Calculations on the reaction O-H* + Ge2H6 → O-GeH3* + GeH4 (first ligand exchange; GeH3 = germyl) on (101)-oriented alpha-cristobalite SiO₂ with a silanol number of 4.9 OH/nm2 (all single silanols) (1.63 nm² cell) with transition-state theory on HSE06-D3(BJ)//r²SCAN+rVV10 (remark: r2SCAN+rVV10 missed its lab check on barriers) yield a log10 of the rate constant of crossing the barrier in s⁻¹ (from the adsorbed state, 300 °C) of -5.3 and a log10 of the rate constant of crossing the barrier in s⁻¹ (from the adsorbed state, 400 °C) of -2.8.
Calculations on the reaction SnCl4(g) → SnCl3* + Cl* (dissociative adsorption) at the two atoms of one dimer (bare Ge and bare Ge) on Cl/Ge(001)-(2×1), Cl-covered everywhere but the reaction site (2.56 nm² cell) with transition-state theory on HSE06-D3(BJ)//r²SCAN+rVV10 (remark: r2SCAN+rVV10 missed its lab check on barriers) yield a log10 of the rate constant of crossing the barrier in s⁻¹ (from the adsorbed state, 300 °C) of 10.8, a log10 of the rate constant of crossing the barrier in s⁻¹ (from the adsorbed state, 400 °C) of 11.0 and a log10 of the rate constant of crossing the barrier in s⁻¹ (from the adsorbed state, 500 °C) of 11.2.
Calculations on the etch step (*N)2(*NH)SiCl + HF(g) + H2O(g) → (*N)2(*NH)SiF + HCl(g) + H2O(g) (HF replacing Cl, with H2O as the proton's relay) on β-Si3N4(0001) with 6.0 NH2 and 6.0 NH per nm² (1.50 nm² cell) with transition-state theory on HSE06-D3(BJ)//r²SCAN+rVV10 with a ωB97M-V cluster correction (remark: r2SCAN+rVV10 missed its lab check on barriers; a higher saddle may lie on the way) yield a log10 of the rate constant of crossing the barrier in s⁻¹ (from the adsorbed state, 25 °C) of -21.0, a log10 of the rate constant of crossing the barrier in s⁻¹ (from the adsorbed state, 250 °C) of -6.0 and a log10 of the rate constant of crossing the barrier in s⁻¹ (from the adsorbed state, 600 °C) of 2.0.